DFT results

1. SbNbCl4I4 (Cmmm): PBE+D3(BJ) (remark: doubtful: the cells may differ in a second way, such as a distortion that only some of them made, so their differences needn't come from the stated change) relative energy E_rel (reference: Imm2 ordering) 2.796 meV atom⁻¹
2. TiSiTaC3 (C2221): PW91 (remark: doubtful: it includes the strain energy of another functional's geometry) relative energy E_rel (reference: Imm2 ordering) 20.11 meV atom⁻¹
3. Pb3S2Se (Cmmm): PET-OMAD-S (machine-learned potential) (remark: doubtful) relative energy E_rel (reference: Imm2 ordering) 0.829 meV atom⁻¹
4. Ga2AlN3 (Cc): PBEsol+D3(BJ) (remark: doubtful: it includes the strain energy of another functional's geometry) relative energy E_rel (reference: Imm2 ordering) -0.456 meV atom⁻¹
5. SnSi2Ge3 (Cm), Cm site ordering: DFT (PBEsol) (remark: doubtful: it includes the strain energy of another functional's geometry) relative energy E_rel (reference: Imm2 ordering) 15.35 meV atom⁻¹
6. AlZrTaC3 (C2/m): DFT (r2SCAN) (remark: doubtful: it includes the strain energy of another functional's geometry) relative energy E_rel (reference: Imm2 ordering) 10.12 meV atom⁻¹
7. Ga2AlAs3 (Cc): DFT (PBE) (remark: doubtful: it includes the strain energy of another functional's geometry) relative energy E_rel (reference: Imm2 ordering) -0.041 meV atom⁻¹
8. Ga3PAs2 (Cc): DFT (PBEsol) relative energy E_rel (reference: Imm2 ordering) -0.619 meV atom⁻¹